Calculated properties

## amorphous SiO₂ surface with an OH density of 4.1 nm⁻², reaction [C4H12NSi]* + Ru(chd)(CO)3 → [C4H12NSi]Ru(chd)(CO)2* + CO (Ru(chd)(CO)3 = tricarbonyl(1,3-cyclohexadiene)ruthenium) at a full inhibitor layer of bis(dimethylamino)dimethylsilane (bound by SiMe2(NMe2)2 + H* → SiC4H12N* + C2H7N; 2.1 per nm²), less one molecule per cell,, 1.45 nm² slab cell, gas phase at 10 Pa
transition-state theory on r2SCAN+rVV10 results
remark: not checked against measurements; an unconfirmed saddle; one patch of a glass that a learned potential made; the reference layer relaxed to a lower form; the slab has a lower form; with estimated vibrations
common logarithm of the net per-site reaction rate in s⁻¹ at 150 °C, competition from other reactions ignored: -16.2
common logarithm of the net per-site reaction rate in s⁻¹ at 250 °C, competition from other reactions ignored: -13.0
common logarithm of the net per-site reaction rate in s⁻¹ at 350 °C, competition from other reactions ignored: -10.9